DFT results

Crystal & Symmetry & Method & Result \\
\hline
KNi2S3 & R-3m & DFT (r2SCAN) & in-plane (ab) electron effective mass 0.41 m_e; effective electron mass in the c direction 1.2 m_e \\
NaCuMnTe2 (sodium copper manganese telluride) & P3m1, #156 & r2SCAN+rVV10 & in-plane (ab) electron effective mass 1.6 m_e; effective electron mass in the c direction 4.2 m_e \\
BaIn2P2 (barium indium phosphide) & P21/c, #14 & r2SCAN+rVV10 & conduction-band effective mass at 9° from the c axis 0.26 m_e; me* at 9° from the (100) plane normal 1.1 m_e; electron mass parallel to the b-axis 1.1 m_e \\
LiYSc4S8 (lithium yttrium scandium sulfide) & R3m, #160 & DFT (r2SCAN) & in-plane (ab) electron effective mass 0.71 m_e; effective electron mass in the c direction 0.72 m_e \\
La2PuTaN5 & Cmc21 & DFT (r2SCAN) & effective electron mass in the c direction 0.77 m_e; electron effective mass along [100] 1.1 m_e; electron mass parallel to the b-axis 1.7 m_e \\
CsSn2MoF8 (cesium tin molybdenum fluoride) & P-1, #2 & r2SCAN+U & electron effective mass at 5° from the normal to the ab plane 0.43 m_e; effective mass mn* for electrons 3° away from [110] 1.6 m_e; effective mass mn* for electrons 6° away from [1−10] 2.0 m_e \\
Bi6GeTe10 & R-3m, #166 & r2SCAN+rVV10 & in-plane (ab) electron effective mass 0.24 m_e; effective electron mass in the c direction 1.6 m_e \\
CsMnS2 (cesium manganese sulfide) & C2/m, #12 & r2SCAN+rVV10 & electron mass parallel to the b-axis 0.67 m_e; conduction-band effective mass normal to the (001) plane 1.7 m_e; electron effective mass along [100] 2.9 m_e \\
C11H11Br2NO5 & P-1, #2 & r2SCAN+rVV10 & electron effective mass along [100] 3.4 m_e \\
NaUO3Cl & P21/m, #11 & r2SCAN+rVV10 & electron mass parallel to the b-axis 3.3 m_e \\
Rb3VOF5 & I4mm & r2SCAN+U & in-plane (ab) electron effective mass 15 m_e; effective electron mass in the c direction 9.1 m_e \\
CaMo3O(PO4)3 & P21/m, #11 & r2SCAN+U & electron effective mass along [100] 0.47 m_e; electron mass parallel to the b-axis 3.5 m_e \\